rev-vdW-DF2 gives the reaction Ni(dmap)* + H* → Ni* + Hdmap* on Ni-terminated δ-Ni2Si(100) (axes b < a < c) (Hdmap: 1-dimethylamino-2-propanol, dmap: 1-dimethylamino-2-propoxide) (remark: this method puts whole depositions too far uphill) a reaction energy (each species adsorbed separately) of 0.29 eV. PBEsol + Boltzmann transport with a constant relaxation time gives CuBi (Pmma) (r2SCAN structure, axes b < a < c) (remark: the same calculation in r2SCAN missed its lab check on Hall coefficients for a constant mean free path; without dispersion, so weakly bound layers or chains may lie too far apart; so anisotropic that a polycrystal's value can lie far from the mean) an ordinary weak-field Hall coefficient at 295 K (negative if electron-like) (field along a) of 2.64 ×10⁻¹⁰ m³/C, an ordinary weak-field Hall coefficient at 295 K (negative if electron-like) (field along b) of -7.68 ×10⁻¹⁰ m³/C, an ordinary weak-field Hall coefficient at 295 K (negative if electron-like) (field along c) of 1.08 ×10⁻¹⁰ m³/C and an ordinary weak-field Hall coefficient at 295 K (negative if electron-like) (averaged over directions) of -1.32 ×10⁻¹⁰ m³/C. ωB97M-V//r2SCAN+rVV10 predicts that SF6 on the fully Si–OH terminated 4H-SiC(0001) surface (coverage 1.02 per nm², intact) (remark: not checked against measurements; an idealized termination) has an adsorption energy (negative if bound) of -0.23 eV. rev-vdW-DF2 on r2SCAN+rVV10 geometries predicts that one CO2 molecule in phosphorus-doped oxide (PSG) with 1 P per 8 Si (Si32P4O74 cell) (at one cell's bottleneck, in a ring of 10 Si and 10 O atoms, centred 2.09 Å from the nearest atom of the undisturbed glass, closest contact C to O 2.52 Å) (remark: not checked against measurements; the glass is a bond-switching model) has a barrier to permeation (highest point of the easiest path through the glass, relative to the free gas) of 0.95 eV and a barrier to diffusion (highest point of the easiest path through the glass, relative to the lowest site) of 1.29 eV. LAK on r2SCAN geometries gives a Zn atom (bonded to 4 O; 3.04 Å from the defect) at interstitial H (charge -1; as a hydroxyl; nearest metals Ga at 2.4 Å, In at 2.6 Å, In at 2.8 Å, Ga at 2.8 Å and In at 2.8 Å) in low-density non-crystalline InGaZnO4 (mass density 5.53 g/cm³) (remark: such values missed their lab check; a learned potential made the glass; the structure isn't a minimum in HSE06; metals trap two of the electrons, and in HSE06 such forms are almost never as stable as charge +1; includes a lasting rearrangement of the glass) a quadrupole coupling C_Q of ⁶⁷Zn of -22.0 MHz. r2SCAN+rVV10 predicts that the reaction N2H4 → NHNH2* + H* (dissociative adsorption) on Mo(110) clean surface (1.12 nm² cell) has a zero-point correction to the activation barrier (from the adsorbed state) of -0.18 eV, a zero-point correction to the transition-state energy (relative to the separated reactants) of -0.11 eV, a zero-point correction to the adsorption energy before reaction of 0.08 eV and a zero-point correction to the reaction energy (from the separated reactants to the product) of -0.08 eV. rev-vdW-DF2//r2SCAN+rVV10 predicts that MoCl5 adsorbed on a full inhibitor layer of butanal (bound by butanal → C4H7O* + H*; 3.8 per nm²) on bare C54-TiSi2(001) (1.57 nm² cell) (remark: not checked against measurements; includes a rearrangement of the surface; the inhibitors move aside, over an unknown barrier; the slab has a lower form) has a molecular adsorption energy (negative if bound) of -2.53 eV. r2SCAN+rVV10 predicts that a WS2 multilayer with 4 layers in AbA BaB AbA BaB registry (sites lettered from the bottom, anions in capitals) (remark: not checked against measurements) has a share of the conduction band minimum on layer 1 from the bottom of 14 %, a share of the conduction band minimum on layer 2 from the bottom of 36 %, a share of the conduction band minimum on layer 3 from the bottom of 36 % and a share of the conduction band minimum on layer 4 from the bottom of 14 %.